CdZnLa2Cs2Se6 [#38], at the lattice parameters of Cs2La2ZnCdTe6 / HSE / computed minimum direct band gap 2.836 eV
Li2Se [#43] / HSE / computed minimum direct band gap 3.847 eV
PbSr4S5 [#87] / HISS / computed minimum direct band gap 3.257 eV
GeSi7 [#215] / B1WC / computed minimum direct band gap 1.054 eV
Mg2CaSb2 [#164], at a pressure of 6 GPa / HSE06@PBE / computed minimum direct band gap 2.050 eV
rutile (TiO2) / LDA / computed minimum direct band gap 1.768 eV; vs measured: smallest direct gap = 3.2 eV (rutile)
low-pressure Mg3BN3, uniaxial strain ∥ [1-100]: +3%, transverse dimensions constant / SCAN0 / computed minimum direct band gap 3.177 eV
BaGa2H6 [R3m] / GAM / computed minimum direct band gap 2.712 eV
Mg2BaSeS2 [#71], under uniaxial strain of +3% in the [001] direction / HSE / computed minimum direct band gap 2.722 eV
Al3AgAs2Se2 [#115] / N12-SX / computed minimum direct band gap 2.204 eV / hole eff. mass (directional harmonic avg.) 0.417 m_0
K4H4TeSSe2 [Cm] / HSE12s / computed minimum direct band gap 3.731 eV / hole eff. mass (directional harmonic avg.) 1.039 m_0 / VRH shear modulus G 5.31 GPa / aggregate Young's modulus Y (VRH) 13.87 GPa / ν_VRH 0.306 / polycrystalline longitudinal sound velocity 2.792 km s⁻¹
Al5As4Sb [#82], uniaxial strain ∥ [001]: +1.6%, transverse dimensions constant / MGGAC / computed minimum direct band gap 2.512 eV
Cd2STe [Pmn21] / LDA / computed minimum direct band gap 0.201 eV
Cd4S2SeTe [#160] / r2SCAN0 / computed minimum direct band gap 1.666 eV
Na2TiSe3 [Imm2] / HSE / computed minimum direct band gap 2.735 eV
CuYSe2 [#12] / r²SCAN / computed minimum direct band gap 1.500 eV
AuAl3As2Se2 [P-4m2] / LC-ωPBE / computed minimum direct band gap 6.306 eV
SnLaRbBr6 [#149], biaxial ε_∥ = +1%, (11-20) plane / sX-LDA / computed minimum direct band gap 3.957 eV
PdAg2F3Br [#38] / DD-RSH-CAM / computed minimum direct band gap 3.676 eV
InAl3Sb4 [P3m1], +3% biaxial strain in the (11-20) plane / PBE0 / computed minimum direct band gap 1.556 eV / E_strain 18.74 meV/atom / mean biaxial stress (tension positive) 3.171 GPa
Y2MgF8 [#12], under uniaxial strain of +3% in the [010] direction / AM05 / computed minimum direct band gap 7.357 eV
AlK2F5 [#123] / sX-LDA / computed minimum direct band gap 9.279 eV
Cu2SiS2Te [Imm2] / r²SCAN / computed minimum direct band gap 1.153 eV
rock salt NaH / HSEsol / computed minimum direct band gap 5.710 eV